Computed values

| formula | space group | system | method | surface energy [J/m2] |
|---|---|---|---|---|
| Al6Os2Ni3 | No. 71 | (0 0 1)-oriented surface, spin-restricted | DFT-r2SCAN | 2.1 |
| GaHg2CuS4 | No. 121 | (0 0 1)-oriented surface | DFT-r2SCAN | 0.3 |
| BeCd4S5 | No. 82 | (1 3 2)-oriented surface | DFT-r2SCAN | 0.5 |
| BaSr3Ga2Nb2O12 | P4/nmm | (110) surface | DFT-r2SCAN | 1.2 |
| B2S3 | Cm | (100) surface | r2SCAN+rVV10 | 0.8 |
| Ga4ZrTm | No. 12 | (1 1 -1)-oriented surface | DFT-r2SCAN | 1.3 |
| Cu6Cs2S5 | No. 139 | (0 0 1)-oriented surface | DFT-r2SCAN | 0.3 |
| W2Ba3O9 | No. 167 | (01-12)-oriented surface | DFT-r2SCAN | 0.4 |